Simulation summary

## α-titanium, substitutional Co (Co_Ti), 1 in every 36 substituted
HSE06 results
energy of substitution: 1.50 eV

## RbK2TeH (space group P4/mmm), Se-for-Te substitution (Se_Te), 1 in every 8 substituted
PBEsol results
energy of substitution: 0.01 eV

## ordered HfSe1.4Te0.6 (space group P3m1), Sn-for-Hf substitution (Sn_Hf) (site 5 of 5), 1 in every 15 substituted
LDA results
remark: doubtful: it includes the strain energy of another functional's geometry
energy of substitution: 3.09 eV

## Al2MoO6 (space group P42/mnm), Ta substituting for Mo, 1 in 4
PBEsol results
energy of substitution: -1.72 eV

## Sr3Al2Ge4 (space group C2/m), Hg-for-Al substitution (Hg_Al), 1 in every 6 substituted
r2SCAN results
energy of substitution: 0.64 eV

## rhombohedral barium titanate, Mo-for-Ti substitution (Mo_Ti), 1 in every 7 substituted
HSE06 results
remark: doubtful: it includes the strain energy of another functional's geometry
energy of substitution: 5.18 eV

## UCo (space group I213), Ni substituting for Co, 1 in 16
LDA results
energy of substitution: 0.16 eV

## BaNi4O8 (space group R-3m), Si-for-O substitution (Si_O) (site 1 of 2), 1 in every 16 substituted
r2SCAN results
remark: doubtful: a label or description may not fit the structure that was computed
energy of substitution: -3.22 eV

## HfTiIr4Zn2 (space group P4/mmm), Zr substituting for Ti, 1 in 4
HSE06 results
remark: doubtful: it includes the strain energy of another functional's geometry
energy of substitution: 0.30 eV

## hcp Fe (space group P63/mmc), Ga substituting for Fe, 1 in 36
SevenNet-l3i5 (machine-learned potential) results
remark: doubtful: it relaxed to a cell whose proportions differ from the given one's by over 8%
energy of substitution: -0.80 eV

## Y2Pt4NiGa3 (space group C222), Au-for-Pt substitution (Au_Pt) (site 2 of 3), 1 in every 12 substituted
SG4 results
remark: doubtful: it includes the strain energy of another functional's geometry
energy of substitution: 0.92 eV

## Zr2GaN (space group P6_3/mmc), Hf-for-Zr substitution (Hf_Zr), 1 in every 16 substituted
HSE06 results
energy of substitution: 0.15 eV

## YZrSb (space group I4/mmm), Bi-for-Sb substitution (Bi_Sb), 1 in every 10 substituted
PBEsol results
energy of substitution: 0.73 eV

## WC-type ruthenium monoboride, In-for-Ru substitution (In_Ru), 1 in every 18 substituted
HSE06 results
remark: doubtful
energy of substitution: 4.42 eV

## TaW2MoP4 (space group P3m1), Zr-for-W substitution (Zr_W) (site 1 of 2), 1 in every 8 substituted
r2SCAN+SOC results
remark: doubtful: it includes the strain energy of another functional's geometry
energy of substitution: -2.04 eV

## BaPd2Al (space group R-3m), Ga-for-Al substitution (Ga_Al), 1 in every 8 substituted
vdW-DF3-opt2 results
remark: doubtful: it includes the strain energy of another functional's geometry
energy of substitution: 0.18 eV

## cubic antiperovskite Ca3GeO (space group Pm-3m), W substituting for Ca, 1 in 24
LDA results
remark: doubtful: it includes the strain energy of another functional's geometry
energy of substitution: 5.40 eV

## Rb2OsF2Br4 (space group C2/m), O-for-F substitution (O_F), 1 in every 8 substituted
HSE06 results
energy of substitution: 1.75 eV

## SrZnF5 (space group C2/c), K-for-Sr substitution (K_Sr), 1 in every 4 substituted
r2SCAN results
energy of substitution: 7.09 eV

## columbite titanium dioxide, Pb-for-Ti substitution (Pb_Ti), 1 in every 8 substituted
r2SCAN results
energy of substitution: 7.53 eV

## 1T-niobium disulfide, Bi-for-S substitution (Bi_S), 1 in every 18 substituted
r2SCAN+rVV10 results
remark: doubtful: it includes the strain energy of another functional's geometry
energy of substitution: 2.17 eV

## vanadium disilicide (VSi2) (space group I4/mmm), Sn-for-Si substitution (Sn_Si), 1 in every 18 substituted
PBEsol results
energy of substitution: 2.00 eV

## cadmium diarsenide (CdAs2) (space group I4_122), Ag-for-As substitution (Ag_As), 1 in every 16 substituted
PBEsol results
energy of substitution: 1.63 eV

## Mg3YCu8 (space group Cm), Mn-for-Cu substitution (Mn_Cu) (site 1 of 4), 1 in every 24 substituted
PBEsol results
energy of substitution: 0.94 eV

## Ca3Ag2Al7 (space group R-3m), Pd-for-Ag substitution (Pd_Ag), 1 in every 8 substituted
SevenNet-0 (machine-learned potential) results
energy of substitution: -1.29 eV

## WNiAl2 (space group Fm-3m), Zn substituting for Ni, 1 in 8
PET-OMat-S (machine-learned potential) results
energy of substitution: 1.12 eV

## Ba4SeTe3 (space group Pmmm), Sb substituting for Te (site 2 of 2), 1 in 12
r2SCAN results
energy of substitution: 2.69 eV

## SrCu2O3 (space group Cmmm), Au-for-Cu substitution (Au_Cu), 1 in every 12 substituted
HSE06 results
energy of substitution: 1.43 eV

## ordered Zr0.5Ti0.5PdCuAl (space group P-4m2), vanadium-for-Ti substitution, 1 in every 4 substituted
HSE06 results
energy of substitution: 1.15 eV

## ZrNiGe half-Heusler, Sb-for-Ge substitution (Sb_Ge), 1 in every 8 substituted
HSE06 results
remark: doubtful: it includes the strain energy of another functional's geometry
energy of substitution: 0.21 eV

## ζ-Cu10Sn3 (space group P6_3/m), Pb-for-Sn substitution (Pb_Sn), 1 in every 6 substituted
HSE06 results
remark: doubtful: it includes the strain energy of another functional's geometry
energy of substitution: 0.68 eV

## SnPtO4 (space group P2/m), Sb-for-Sn substitution (Sb_Sn), 1 in every 4 substituted
r2SCAN results
remark: doubtful
energy of substitution: 1.35 eV